DFT results

When the 119Sn Mössbauer spectrum of Sc3ZrSn2C2 in P3m1 is calculated with r²SCAN, the site-averaged isomer shift δ<sub>IS</sub> (CaSnO<sub>3</sub> or SnO<sub>2</sub> reference) is 2.19 mm/s. We ran r²SCAN on the 119Sn Mössbauer effect in RhIr<sub>2</sub>Sn<sub>4</sub> in C2/m and found that its site-averaged isomer shift δ<sub>IS</sub> (CaSnO<sub>3</sub> or SnO<sub>2</sub> reference) is 1.88 mm/s. When the 119Sn Mössbauer spectrum of Sr2Cu4Sn3Ge in P-4m2 is calculated with r²SCAN, the site-averaged isomer shift δ<sub>IS</sub> (CaSnO<sub>3</sub> or SnO<sub>2</sub> reference) is 1.91 mm/s. When the 119Sn Mössbauer effect in NASICON-type NaSn<sub>2</sub>(PO<sub>4</sub>)<sub>3</sub> in R-3 is calculated with r²SCAN, the site-averaged isomer shift δ<sub>IS</sub> (CaSnO<sub>3</sub> or SnO<sub>2</sub> reference) is -0.33 mm/s. When the 119Sn Mössbauer effect in Sn<sub>4</sub>O(PO<sub>4</sub>)<sub>2</sub> in P2<sub>1</sub>/c is calculated with r²SCAN, the site-averaged isomer shift δ<sub>IS</sub> (CaSnO<sub>3</sub> or SnO<sub>2</sub> reference) is 3.31 mm/s. We ran r²SCAN on the 119Sn Mössbauer effect in CaAgSn<sub>2</sub> in I4/mmm and found that its site-averaged isomer shift δ<sub>IS</sub> (CaSnO<sub>3</sub> or SnO<sub>2</sub> reference) is 2.41 mm/s. When the 119Sn Mössbauer effect in YScAg<sub>2</sub>Sn<sub>2</sub> in P3m1 is calculated with r²SCAN, the site-averaged isomer shift δ<sub>IS</sub> (CaSnO<sub>3</sub> or SnO<sub>2</sub> reference) is 1.68 mm/s. When the 119Sn Mössbauer spectrum of ScMn6Sn6 in P6/mmm is calculated with r²SCAN, the site-averaged isomer shift δ<sub>IS</sub> (CaSnO<sub>3</sub> or SnO<sub>2</sub> reference) is 1.89 mm/s. We ran r²SCAN on the 119Sn Mössbauer effect in Ca<sub>4</sub>Al<sub>2</sub>Sn<sub>5</sub> in P2/m and found that its site-averaged isomer shift δ<sub>IS</sub> (CaSnO<sub>3</sub> or SnO<sub>2</sub> reference) is 2.15 mm/s. We ran r²SCAN on the 119Sn Mössbauer effect in Sr<sub>2</sub>La<sub>3</sub>Sn<sub>4</sub> in P2<sub>1</sub>/c and found that its site-averaged isomer shift δ<sub>IS</sub> (CaSnO<sub>3</sub> or SnO<sub>2</sub> reference) is 1.93 mm/s. When the 119Sn Mössbauer effect in Ca<sub>3</sub>Al<sub>2</sub>Sn<sub>4</sub> in C2/m is calculated with r²SCAN, the site-averaged isomer shift δ<sub>IS</sub> (CaSnO<sub>3</sub> or SnO<sub>2</sub> reference) is 1.99 mm/s. We ran r2SCAN+rVV10 on the 119Sn Mössbauer spectrum of MnInSn2Se4 in P2/m and found that its site-averaged isomer shift δ<sub>IS</sub> (CaSnO<sub>3</sub> or SnO<sub>2</sub> reference) is 3.71 mm/s. When the 119Sn Mössbauer effect in Ca<sub>4</sub>AuSn<sub>8</sub> in Pmm2 is calculated with r²SCAN, the site-averaged isomer shift δ<sub>IS</sub> (CaSnO<sub>3</sub> or SnO<sub>2</sub> reference) is 2.32 mm/s. We ran r2SCAN+rVV10 on the 119Sn Mössbauer effect in MnGaSn<sub>2</sub>S<sub>5</sub> in Cmc2<sub>1</sub> and found that its site-averaged isomer shift δ<sub>IS</sub> (CaSnO<sub>3</sub> or SnO<sub>2</sub> reference) is 3.54 mm/s. We ran r²SCAN on the 119Sn Mössbauer effect in La<sub>3</sub>ZnSn<sub>3</sub> in C2/m and found that its site-averaged isomer shift δ<sub>IS</sub> (CaSnO<sub>3</sub> or SnO<sub>2</sub> reference) is 1.94 mm/s. When the 119Sn Mössbauer spectrum of Sc3Au4Sn4 in Immm is calculated with r²SCAN, the site-averaged isomer shift δ<sub>IS</sub> (CaSnO<sub>3</sub> or SnO<sub>2</sub> reference) is 1.65 mm/s.